DFT results

With r²SCAN+rVV10, we obtain for Y2C2HCl (space group C2/m, no. 12) a density of 4.05 g/cc, a cohesive energy per atom of 5.71 eV per atom and a total DOS at the Fermi energy of 0.188 per eV per atom.